Simulation summary

With PBEsol, we obtain for ZrTiZnGa (space group I-4m2) an orientation-averaged ρλ product of 12.81 10⁻¹⁶ Ω m², a ρλ perpendicular to the c-axis of 10.14 10⁻¹⁶ Ω m², a ρλ along the c-axis of 27.04 10⁻¹⁶ Ω m², a Poisson's ratio (Voigt–Reuss–Hill average) of 0.315, an aggregate compressional wave velocity VP of 5.220 km s⁻¹ and a polycrystalline transverse sound velocity of 2.712 km s⁻¹.

With PBEsol, we obtain for ScYInGa (space group P4mm) an orientation-averaged ρλ product of 19.25 10⁻¹⁶ Ω m², a ρλ perpendicular to the c-axis of 19.06 10⁻¹⁶ Ω m², a ρλ along the c-axis of 19.64 10⁻¹⁶ Ω m², a Poisson's ratio (Voigt–Reuss–Hill average) of 0.325, an aggregate compressional wave velocity VP of 4.268 km s⁻¹ and a polycrystalline transverse sound velocity of 2.172 km s⁻¹.

With PBEsol, we obtain for ordered W₀.₅Mo₀.₅Pt (space group I4/mmm) an orientation-averaged ρλ product of 10.34 10⁻¹⁶ Ω m², a ρλ perpendicular to the c-axis of 11.05 10⁻¹⁶ Ω m², a ρλ along the c-axis of 9.161 10⁻¹⁶ Ω m², a Poisson's ratio (Voigt–Reuss–Hill average) of 0.280, an aggregate compressional wave velocity VP of 5.341 km s⁻¹ and a polycrystalline transverse sound velocity of 2.951 km s⁻¹.

With PBEsol, we obtain for Lu₂SiSe (space group P4/mmm) an orientation-averaged ρλ product of 31.16 10⁻¹⁶ Ω m², a ρλ perpendicular to the c-axis of 30.87 10⁻¹⁶ Ω m², a ρλ along the c-axis of 31.77 10⁻¹⁶ Ω m², a Poisson's ratio (Voigt–Reuss–Hill average) of 0.248, an aggregate compressional wave velocity VP of 4.127 km s⁻¹ and a polycrystalline transverse sound velocity of 2.389 km s⁻¹.

Calculations on HfZnGa2 (space group P4/mmm) with PBEsol yield an orientation-averaged ρλ product of 12.37 10⁻¹⁶ Ω m², a ρλ perpendicular to the c-axis of 12.50 10⁻¹⁶ Ω m², a ρλ along the c-axis of 12.11 10⁻¹⁶ Ω m², a Poisson's ratio (Voigt–Reuss–Hill average) of 0.251, an aggregate compressional wave velocity VP of 4.563 km s⁻¹ and a polycrystalline transverse sound velocity of 2.631 km s⁻¹.

Calculations on WNi2Cu (space group P4/mmm) with PBEsol yield an orientation-averaged ρλ product of 8.908 10⁻¹⁶ Ω m², a ρλ perpendicular to the c-axis of 8.371 10⁻¹⁶ Ω m², a ρλ along the c-axis of 10.22 10⁻¹⁶ Ω m², a Poisson's ratio (Voigt–Reuss–Hill average) of 0.318, an aggregate compressional wave velocity VP of 5.315 km s⁻¹ and a polycrystalline transverse sound velocity of 2.744 km s⁻¹.

Calculations on TaAgZn2 (space group P4mm) with PBEsol yield an orientation-averaged ρλ product of 13.02 10⁻¹⁶ Ω m², a ρλ perpendicular to the c-axis of 11.03 10⁻¹⁶ Ω m², a ρλ along the c-axis of 20.43 10⁻¹⁶ Ω m², a Poisson's ratio (Voigt–Reuss–Hill average) of 0.308, an aggregate compressional wave velocity VP of 4.394 km s⁻¹ and a polycrystalline transverse sound velocity of 2.312 km s⁻¹.

With PBEsol, we obtain for Mo₂RuNi (space group P4/mmm) an orientation-averaged ρλ product of 7.209 10⁻¹⁶ Ω m², a ρλ perpendicular to the c-axis of 7.376 10⁻¹⁶ Ω m², a ρλ along the c-axis of 6.897 10⁻¹⁶ Ω m², a Poisson's ratio (Voigt–Reuss–Hill average) of 0.303, an aggregate compressional wave velocity VP of 6.518 km s⁻¹ and a polycrystalline transverse sound velocity of 3.468 km s⁻¹.

Calculations on ZrCuSn (space group P6₃/mmc) with PBEsol yield an orientation-averaged ρλ product of 22.14 10⁻¹⁶ Ω m², a ρλ perpendicular to the c-axis of 42.80 10⁻¹⁶ Ω m², a ρλ along the c-axis of 11.27 10⁻¹⁶ Ω m², an energy relative to the P63mc phase of 11.30 meV per atom, a Poisson's ratio (Voigt–Reuss–Hill average) of 0.271 and an aggregate compressional wave velocity VP of 5.082 km s⁻¹.

With PBEsol, we obtain for AuAg2Zn (space group I-4m2) an orientation-averaged ρλ product of 8.604 10⁻¹⁶ Ω m², a ρλ perpendicular to the c-axis of 8.967 10⁻¹⁶ Ω m², a ρλ along the c-axis of 7.961 10⁻¹⁶ Ω m² and a Poisson's ratio (Voigt–Reuss–Hill average) of 0.417.

Calculations on BaNiCu (space group P6̄m2) with PBEsol yield an orientation-averaged ρλ product of 16.76 10⁻¹⁶ Ω m², a ρλ perpendicular to the c-axis of 13.21 10⁻¹⁶ Ω m², a ρλ along the c-axis of 36.20 10⁻¹⁶ Ω m², a Poisson's ratio (Voigt–Reuss–Hill average) of 0.308, an aggregate compressional wave velocity VP of 3.664 km s⁻¹ and a polycrystalline transverse sound velocity of 1.931 km s⁻¹.

With PBEsol, we obtain for LaYGa₂ (space group P4/mmm) an orientation-averaged ρλ product of 20.00 10⁻¹⁶ Ω m², a ρλ perpendicular to the c-axis of 17.80 10⁻¹⁶ Ω m², a ρλ along the c-axis of 26.60 10⁻¹⁶ Ω m², a Poisson's ratio (Voigt–Reuss–Hill average) of 0.280, an aggregate compressional wave velocity VP of 4.135 km s⁻¹ and a polycrystalline transverse sound velocity of 2.286 km s⁻¹.

Calculations on YZrN₂ (space group P4/mmm) with PBEsol yield an orientation-averaged ρλ product of 11.81 10⁻¹⁶ Ω m², a ρλ perpendicular to the c-axis of 11.71 10⁻¹⁶ Ω m², a ρλ along the c-axis of 12.01 10⁻¹⁶ Ω m², a Poisson's ratio (Voigt–Reuss–Hill average) of 0.208, an aggregate compressional wave velocity VP of 8.007 km s⁻¹ and a polycrystalline transverse sound velocity of 4.864 km s⁻¹.

With PBEsol, we obtain for Ca2AgY (space group P4mm) an orientation-averaged ρλ product of 21.77 10⁻¹⁶ Ω m², a ρλ perpendicular to the c-axis of 25.19 10⁻¹⁶ Ω m², a Poisson's ratio (Voigt–Reuss–Hill average) of 0.262, an aggregate compressional wave velocity VP of 3.836 km s⁻¹, a polycrystalline transverse sound velocity of 2.178 km s⁻¹ and a ΘD (elastic) of 230.1 K.

Calculations on TiZnAl₂ (space group I4/mmm) with PBEsol yield an orientation-averaged ρλ product of 9.327 10⁻¹⁶ Ω m², a ρλ perpendicular to the c-axis of 9.418 10⁻¹⁶ Ω m², a ρλ along the c-axis of 9.151 10⁻¹⁶ Ω m², a Poisson's ratio (Voigt–Reuss–Hill average) of 0.236, an aggregate compressional wave velocity VP of 6.714 km s⁻¹ and a polycrystalline transverse sound velocity of 3.949 km s⁻¹.

With PBEsol, we obtain for Mg2NbIn (space group P4/mmm) an orientation-averaged ρλ product of 20.00 10⁻¹⁶ Ω m², a ρλ perpendicular to the c-axis of 20.14 10⁻¹⁶ Ω m², a ρλ along the c-axis of 19.71 10⁻¹⁶ Ω m², a Poisson's ratio (Voigt–Reuss–Hill average) of 0.223, an aggregate compressional wave velocity VP of 5.398 km s⁻¹ and a polycrystalline transverse sound velocity of 3.223 km s⁻¹.

With PBEsol, we obtain for TaRuCu2 (space group I4/mmm) an orientation-averaged ρλ product of 12.81 10⁻¹⁶ Ω m², a ρλ perpendicular to the c-axis of 10.32 10⁻¹⁶ Ω m², a ρλ along the c-axis of 24.79 10⁻¹⁶ Ω m², a Poisson's ratio (Voigt–Reuss–Hill average) of 0.348, an aggregate compressional wave velocity VP of 5.094 km s⁻¹ and a polycrystalline transverse sound velocity of 2.460 km s⁻¹.

Calculations on Hf2RuRh (space group P4/mmm) with PBEsol yield an orientation-averaged ρλ product of 9.946 10⁻¹⁶ Ω m², a ρλ perpendicular to the c-axis of 10.37 10⁻¹⁶ Ω m², a ρλ along the c-axis of 9.199 10⁻¹⁶ Ω m², a Poisson's ratio (Voigt–Reuss–Hill average) of 0.359, an aggregate compressional wave velocity VP of 4.535 km s⁻¹ and a polycrystalline transverse sound velocity of 2.128 km s⁻¹.

Calculations on HfNiAg (space group I4mm) with PBEsol yield an orientation-averaged ρλ product of 14.87 10⁻¹⁶ Ω m², a ρλ perpendicular to the c-axis of 13.69 10⁻¹⁶ Ω m², a ρλ along the c-axis of 17.99 10⁻¹⁶ Ω m², a Poisson's ratio (Voigt–Reuss–Hill average) of 0.330, an aggregate compressional wave velocity VP of 4.365 km s⁻¹ and a polycrystalline transverse sound velocity of 2.201 km s⁻¹.

With PBEsol, we obtain for AgZn₂Al (space group I4̄m2) an orientation-averaged ρλ product of 7.569 10⁻¹⁶ Ω m², a ρλ perpendicular to the c-axis of 7.121 10⁻¹⁶ Ω m², a ρλ along the c-axis of 8.660 10⁻¹⁶ Ω m² and a Poisson's ratio (Voigt–Reuss–Hill average) of 0.455.

Calculations on Ba₂PdCu (space group R3m) with PBEsol yield an orientation-averaged ρλ product of 17.11 10⁻¹⁶ Ω m², a ρλ perpendicular to the c-axis of 16.32 10⁻¹⁶ Ω m², a ρλ along the c-axis of 18.95 10⁻¹⁶ Ω m², a Poisson's ratio (Voigt–Reuss–Hill average) of 0.328, an aggregate compressional wave velocity VP of 2.345 km s⁻¹ and a polycrystalline transverse sound velocity of 1.185 km s⁻¹.

Calculations on Cu₄Pt (space group C2/m) with PBEsol (remark: doubtful: it relaxed to a cell whose proportions differ from the given one's by over 8%) yield an orientation-averaged ρλ product of 9.267 10⁻¹⁶ Ω m², a ρλ perpendicular to the c-axis of 8.969 10⁻¹⁶ Ω m², a ρλ along the c-axis of 9.927 10⁻¹⁶ Ω m², a Poisson's ratio (Voigt–Reuss–Hill average) of 0.361, an aggregate compressional wave velocity VP of 4.676 km s⁻¹ and a polycrystalline transverse sound velocity of 2.178 km s⁻¹.

Calculations on TiPtPd2 (space group P4/mmm) with PBEsol yield an orientation-averaged ρλ product of 37.21 10⁻¹⁶ Ω m², a ρλ perpendicular to the c-axis of 34.81 10⁻¹⁶ Ω m², a ρλ along the c-axis of 43.17 10⁻¹⁶ Ω m², a Poisson's ratio (Voigt–Reuss–Hill average) of 0.286, an aggregate compressional wave velocity VP of 5.407 km s⁻¹ and a polycrystalline transverse sound velocity of 2.958 km s⁻¹.

With PBEsol, we obtain for WNi2Ag (space group P4/mmm) an orientation-averaged ρλ product of 8.556 10⁻¹⁶ Ω m², a ρλ perpendicular to the c-axis of 7.834 10⁻¹⁶ Ω m², a ρλ along the c-axis of 10.49 10⁻¹⁶ Ω m², a Poisson's ratio (Voigt–Reuss–Hill average) of 0.329, an aggregate compressional wave velocity VP of 4.915 km s⁻¹ and a polycrystalline transverse sound velocity of 2.482 km s⁻¹.